First-principles data

With RPBE, we obtain for HfTiO4 (I-4m2) (+1.5% biaxial strain in the (110) plane) a computed minimum vertical band gap of 2.357 eV.

Calculations on Ga3Al3NAs5 (No. 6) (-2.4% uniaxial deformation along [001]) with GFN1-xTB (tight binding) yield an E_strained − E_unstrained of 3.555 meV/atom and a uniaxial normal stress (compression negative) of -2.320 GPa.

With DFT-PBE, we obtain for FeMnPdNi (No. 47) (-2% uniaxial deformation along [010]) an average volume per atom of 13 A^3/atom.

Calculations on Ta2MoN3 (No. 187) with DFT-PBEsol yield an average volume per atom of 10 A^3/atom.

With DFT (r2SCAN), we obtain for Ge9Si (I-4m2) (+1.2% biaxial strain in the (001) plane) a lattice parameter a of 4.047 Å, a c lattice constant of 27.92 Å, a crystal density of 4.953 g/cc, a mean nearest-neighbor separation of 2.454 Å, a shortest Si–neighbor distance in the first coordination shell of 2.430 Å and a longest Si bond length in the first coordination shell of 2.430 Å.

With DFT (LDA), we obtain for In4GaAlN6 (No. 156) (-1% uniaxial deformation along [11-20]) a directionally averaged hole effective mass (harmonic mean) of 0.164 m₀, an E_strained − E_unstrained of 0.849 meV/atom and a uniaxial normal stress (compression negative) of -1.879 GPa.

With DFT-PBE, we obtain for Cs2CdPbBr6 (Fm-3m) (-1% biaxial strain in the (001) plane) a directionally averaged hole effective mass (harmonic mean) of 0.500 m₀.

With SevenNet-l3i5 (machine-learned potential), we obtain for SnCSi2Te8 (No. 156) an average volume per atom of 60 A^3/atom.

With EAM (force field), we obtain for Cu3Al5 (No. 6) ((001) plane strained biaxially by -2.4%) an average volume per atom of 13 A^3/atom.

When InP (F-43m) is measured, the formation enthalpy is -88.7 kJ/mol (298 K). With DFT-PBEsol, we obtain for InP (indium phosphide) a ΔHf of -0.2 eV atom⁻¹.

Calculations on MnSeO3F (No. 14) with PBE+U yield a net magnetic moment μ of 0.7 μB per atom.

Calculations on ScTaO4 (scandium tantalate) (No. 30) with MACE-MPA-0 (machine-learned potential) yield a ΔHf of -3.4 eV atom⁻¹.